Within PBE+D3(BJ), a neutral vacant Se site (site 1 of 2) in InGa₃Se₂S₂ (No. 156) (32-atom cell, chemical potentials of the pure elements) is found to have a formation enthalpy of 2.77 eV.
A neutral O vacancy (3-fold site) in MgV2O6 (C2/m) (27-atom cell, from the pure elements) was studied in PBEsol, where its formation enthalpy equals 4.53 eV.
A neutral vacant S site in HP3-SiS₂ (Si-rich limit, 24-atom supercell) was studied in PBEsol, where its formation enthalpy equals 1.21 eV.
Within PBEsol, a neutral vacant N site (next to 2 Si) in ZrSi₅N₈ (No. 82) (28-atom cell, chemical potentials of the pure elements) (remark: doubtful: it includes the strain energy of another functional's geometry) is found to have a formation enthalpy of 2.88 eV.
Within r2SCAN, a neutral vacant Hf site (site 1 of 2) in Hf₃TiC₄ (No. 12) (32-atom cell, chemical potentials of the pure elements) (remark: doubtful: it includes the strain energy of another functional's geometry) is found to have a formation enthalpy of 9.62 eV.
Within PET-MAD-S 1.6 (machine-learned potential), neutral F at an interstitial site in MoB₄ (No. 71) (B-rich limit, 25-atom supercell) is found to have a formation enthalpy of 1.93 eV.
Within PBEsol, a neutral In vacancy in InAl3O6 (R3) (40-atom cell, from the pure elements) is found to have a formation enthalpy of 7.94 eV.
A neutral vacant Ti site (site 2 of 3) in Ti₃NbAl₂C₂ (No. 156) (32-atom cell, chemical potentials of the pure elements) was studied in PBEsol, where its formation enthalpy equals 5.98 eV.